Calculated properties

In2BP3 in I-4m2, [001] axis strained uniaxially by +1.5%
functional: PET-OMAD-S (machine-learned potential)
volume per atom: 20 Å³ per atom

Y2Zr2GeSi in P4mm
functional: SCAN
volume per atom: 23 Å³ per atom

Ba2GaAl intermetallic in R3m
functional: PET-OMat-S (machine-learned potential)
volume per atom: 41 Å³ per atom

BaSrMg4 intermetallic in F-43m
functional: PBEsol
volume per atom: 32 Å³ per atom

Sn3Pt2S8Se2 in P3m1, [11-20] axis strained uniaxially by -0.5%
functional: optPBE-vdW
volume per atom: 23 Å³ per atom

magnesium mercury sulfide (MgHg3S4) in P3m1
functional: OFR2
volume per atom: 25 Å³ per atom

Hf2N2Se in Immm
functional: r2SCAN
volume per atom: 17 Å³ per atom

FeCoPd2P2 in P-4m2
functional: optB88-vdW
volume per atom: 13 Å³ per atom

Sn3Si6C in Imm2
functional: vdW-DF2
volume per atom: 24 Å³ per atom

Ag2SnSe2Te in Cmc2_1
functional: r2SCAN
volume per atom: 30 Å³ per atom

cobalt silver carbide (Co3AgC) in Pm-3m
functional: PBEsol
volume per atom: 11 Å³ per atom

WCu3 in Pmm2
functional: EAM (force field)
volume per atom: 13 Å³ per atom